Computed values

Calculations on oxygen vacancy near the a-La2O3/a-SiO2 interface (interface 2, depth 0.8 Å into a-La2O3, CN(La) = 3, CN(Si) = 1) with HISS (remark: one site in one model; the defect moves or rebonds away from this site; not converged with the cell's size; the same calculation in HSE06 missed its lab check) yield a Fermi level above the amorphous La2O3 VBM at which charge states +1 and 0 have equal formation energy of 2.74 eV.